Simulation summary

crystal; space group; case; method; volume [Å³/atom]
CoBiYS5; No. 2; -; r2SCAN+rVV10; 20.8
CrPdSe3; No. 14; -; r2SCAN+rVV10; 19.2
ReK2Cl2F4; No. 2; -; r2SCAN meta-GGA; 20.4
AuGeN; R-3m; -; r2SCAN meta-GGA; 14.6
WSrBS5; No. 2; -; r2SCAN meta-GGA; 22.6
Fe3CrAs3; No. 12; -; r2SCAN+rVV10; 15.0
MnMoO5P; No. 15; -; r2SCAN meta-GGA; 12.1
HfScLaO5; No. 12; -; r2SCAN meta-GGA; 13.6
LaAl3Te6; C2/m; -; r2SCAN+rVV10; 33.0
Mg2CrBi; Cmcm; -; r2SCAN+rVV10; 21.7
Y4As2Se3; No. 5; -; r2SCAN+rVV10; 26.7
TcAg2Zn; P4/nmm; -; r2SCAN meta-GGA; 17.0
ordered Hg0.5Cd0.5Ge0.5Si0.5P2; No. 82; -; r2SCAN+rVV10; 21.6
YCa2P; No. 129; -; r2SCAN meta-GGA; 33.4
HfGa2Te5; No. 11; no spin; r2SCAN+rVV10; 31.7
Au2Mo4Ca; No. 65; -; r2SCAN meta-GGA; 18.0